Simulation summary

With r²SCAN, we obtain for YSc2Cu2 in Cmcm a volume per atom of 20 A^3/atom.